At the r²SCAN level, SiGe (F-43m) with Sb on 3.12% of the Ge sites (7.3×10²⁰ cm⁻³) (ordered alloy, periodic array of neutral dopants, at the undoped r2SCAN lattice, site symmetry -43m) (remark: not checked against measurements) shows a mean bond distance between the antimony atom and its first neighbours of 2.569 angstrom, a deviation of the antimony position from the ideal site of 0.00 angstrom and a mean radius R1 of the replaced atom's first coordination shell in the dopant-free host of 2.402 angstrom.
According to r²SCAN, β-Ga2O3 (C2/m) with Sb on 4.17% of the Ga sites (1.6×10²¹ cm⁻³) (periodic array of neutral dopants, site beside 6 O, at the undoped r2SCAN lattice, site symmetry m) (remark: not checked against measurements; another form is close in energy, and other methods may prefer it) has a mean bond distance between the antimony atom and its first neighbours of 2.214 angstrom, a shortest bond length around Sb of 2.166 angstrom, a longest bond length around Sb of 2.281 angstrom, a deviation of the antimony position from the ideal site of 0.16 angstrom, a mean radius R1 of the replaced atom's first coordination shell in the dopant-free host of 1.998 angstrom and a mean stress-free linear lattice strain of 0.741 %.
At the r²SCAN level, antimony-doped germanium (Fd-3m) with a substitutional dopant concentration of 8.1×10²⁰ cm⁻³ (1.85 at.%) (periodic array of neutral dopants, at the undoped r2SCAN lattice, site symmetry -43m) (remark: not checked against measurements) shows a mean bond distance between the antimony atom and its first neighbours of 2.624 angstrom, a deviation of the antimony position from the ideal site of 0.00 angstrom and a mean radius R1 of the replaced atom's first coordination shell in the dopant-free host of 2.458 angstrom.
At the r²SCAN level, 3C-SiC (F-43m) with Sb on 0.926% of the C sites (4.5×10²⁰ cm⁻³) (periodic array of neutral dopants, at the undoped r2SCAN lattice, site symmetry -43m) (remark: not checked against measurements) shows a mean bond distance between the antimony atom and its first neighbours of 2.313 angstrom, a deviation of the antimony position from the ideal site of 0.00 angstrom and a mean radius R1 of the replaced atom's first coordination shell in the dopant-free host of 1.887 angstrom.